crystal, symmetry, case, method, remark, electron effective mass [m_e]
MgSnS3, P1, -, r2SCAN meta-GGA, -, 0.99
GeBi2Sb2Te7, P-3m1, -1.5% uniaxial strain along [11-20], rev-vdW-DF2, doubtful: the gap is so narrow that the bands may be inverted, 0.09
yttrium gallium aluminum nitride YGaAl4N6, Cm, -, revPBE, -, 0.27
Al2O3, Pnnm, at 4 GPa, DFT (PBEsol), -, 0.41
lead zirconium tin oxide Pb3ZrSn2O9, P4mm, on the lattice of Pb3ZrTi2O9, optB88-vdW, -, 0.41
cadmium zinc iodide Cd2ZnI6, P-3m1, -, PBE+D3(BJ), -, 0.43
scandium niobate (ScNbO4), P-4m2, at 12 GPa, PW91, doubtful, 0.60
Zn3Cd3STe5, Cm, -1.5% biaxial strain in the (001) plane, GLLB-SC, -, 0.12
gallium indium oxide GaIn3O6, Cm, +0.8% biaxial strain in the (001) plane, DFT (PBE), -, 0.17
lead titanium tin oxide Pb2TiSnO6, P4/mmm, -, DFT (PBE), doubtful, 0.73
strontium zirconium titanium oxide Sr2ZrTiO6, I4/m, -1.5% uniaxial strain along [110], rev-vdW-DF2, -, 0.77
cadmium zinc telluride CdZn3Te4, Cm, at 12 GPa, GLLB-SC, -, 0.24
CsLuS2O8, C2/m, +0.5% biaxial strain in the (100) plane, PBE+D3(BJ), -, 0.65
CuPb2TeO6, I4/m, "+2% biaxial strain in the (001) plane, other dimensions held", PBE+U, -, 1.69
hexagonal boron nitride, -, +2% biaxial strain in the (0001) plane, DFT-LDA, -, 0.51
RbKH4N2, Pm, +1.5% uniaxial strain along [100], DFT (PBEsol), -, 0.40
yttrium indium aluminum nitride Y2InAlN4, P3m1, -, DFT (PBEsol), -, 0.17
indium monotelluride (InTe), -, free-standing 2D crystal, DFT (PBEsol), -, 0.34
Al2Te3, R3, -, DFT-LDA, -, 0.15
Hf4SO7, P1, "+2% uniaxial strain along [010], other dimensions held", DFT (PBE), -, 1.65
SnSi3C4, Pmm2, -, GFN1-xTB (tight binding), -, 0.41
lanthanum lutetium aluminum oxide La2LuAlO6, C2/m, -0.8% uniaxial strain along [001], r2SCAN meta-GGA, -, 1.03
Cd6Te5Se, P31m, "+2.4% biaxial strain in the (0001) plane, other dimensions held", PBE+D3, -, 0.04
copper tantalum oxide CuTaO3, R-3c, -, DFT-LDA, -, 0.55
silver copper iodide AgCu5I6, Pm, +1.5% uniaxial strain along [010], DFT (PBE), -, 0.15
Mg3Zn3Al4N8, C2, "+3% uniaxial strain along [010], other dimensions held", r2SCAN meta-GGA, -, 0.23
SrPbHf2O6, P4/mmm, -, DFT (PBEsol), doubtful, 0.46
tungsten molybdenum oxide WMoO6, Pmm2, -2.4% biaxial strain in the (001) plane, DFT (PBE), doubtful: the gap is so narrow that the bands may be inverted, 0.24
scandium indium oxide ScInO3, R3c, -, DFT (PBE), doubtful, 0.40
indium gallium aluminum sulfide InGa2AlS6, Cm, -, DFT (PBEsol), -, 0.16
In8Te2Se3S3, Cm, -, mBJ, -, 0.19
MnSbS3, R-3, "-2.4% biaxial strain in the (0001) plane, other dimensions held", r²SCAN+rVV10, -, 0.98